Simulation summary

- unmodified (-111) face of monoclinic-phase HfO2, reaction Hf* + WF6(g) → [1 W in Hf's place, with 2 F adsorbed]* + HfF4(g) at a top Hf atom (originally bonded to 6 O), surface area of 1.31 nm² per cell: ωB97M-V//r2SCAN+rVV10 (remark: not checked against measurements) energy change of the conversion reaction -1.49 eV